monoclinic ordered Ge0.4Si0.6 (C2/m), (001) in-plane biaxial strain of +1% by r2SCAN -> reciprocal of the direction-averaged inverse hole effective mass 0.186 m_0, strain energy per atom 2.250 meV atom⁻¹, mean in-plane stress σ_∥ (positive = tensile) 1.784 GPa
rhombohedral Mg2SeTe3Zn2 (R3m) by PBE -> reciprocal of the direction-averaged inverse hole effective mass 0.277 m_0
trigonal PtS4Sn (P3m1), (0001) in-plane biaxial strain of -0.8% by PBE+D3(BJ) (remark: doubtful) -> reciprocal of the direction-averaged inverse hole effective mass 1.398 m_0
rhombohedral Ga2O6Zn3 (R3m), +1.5% shear, axes [11-20] and [1-100] by PBE -> reciprocal of the direction-averaged inverse hole effective mass 0.963 m_0, strain energy per atom 0.320 meV atom⁻¹, shear stress σ_s 0.586 GPa
cubic PbZrO3 (lead zirconate) (Pm-3m), lattice parameters set to PbTiO3 values by GLLB-SC -> reciprocal of the direction-averaged inverse hole effective mass 0.460 m_0
rhombohedral Sc2O3 (scandium oxide) (R3m), uniaxial strain ∥ [11-20]: +1.2% by r2SCAN -> reciprocal of the direction-averaged inverse hole effective mass 0.996 m_0
GaSe, sheet, +1.5% uniaxial strain along a shortest lattice vector, other dimensions held by PBEsol -> reciprocal of the direction-averaged inverse hole effective mass 2.805 m_0, strain energy per atom 1.367 meV atom⁻¹, 2D uniaxial stress σ (positive in tension) 1.084 N/m
Ag3AsO3 (R3c), +1% biaxial strain in the (0001) plane by AM05 -> reciprocal of the direction-averaged inverse hole effective mass 1.147 m_0
Ge4S2SeTe (Pm), +1% biaxial strain in the (001) plane by rev-vdW-DF2 -> reciprocal of the direction-averaged inverse hole effective mass 0.276 m_0, mean in-plane stress σ_∥ (positive = tensile) 0.897 GPa
monoclinic ordered Si2.5Ge0.5N4 (Pm), (001) in-plane biaxial strain of +1.5% by PBE -> reciprocal of the direction-averaged inverse hole effective mass 1.075 m_0, strain energy per atom 6.431 meV atom⁻¹, mean in-plane stress σ_∥ (positive = tensile) 6.236 GPa
monoclinic CdHgMg2Te4 (Cm), (010) in-plane biaxial strain of +2% by GLLB-SC -> reciprocal of the direction-averaged inverse hole effective mass 0.300 m_0
hexagonal AlAsBN (P-6m2), (0001) in-plane biaxial strain of +0.5% by LDA -> reciprocal of the direction-averaged inverse hole effective mass 0.217 m_0, strain energy per atom 1.266 meV atom⁻¹, mean in-plane stress σ_∥ (positive = tensile) 2.734 GPa
orthorhombic NaH2AlCO5 (Imma), uniaxial strain ∥ [001]: -1% by PBEsol (remark: doubtful) -> reciprocal of the direction-averaged inverse hole effective mass 3.889 m_0
WMoTe4 (Pmma) by LDA (VWN) (remark: doubtful) -> reciprocal of the direction-averaged inverse hole effective mass 1.476 m_0
trigonal Mg2O3Zn (P-3m1) by PBEsol -> reciprocal of the direction-averaged inverse hole effective mass 1.045 m_0
cubic HfKLaO6Ti (F-43m) by LAK (remark: doubtful) -> reciprocal of the direction-averaged inverse hole effective mass 1.349 m_0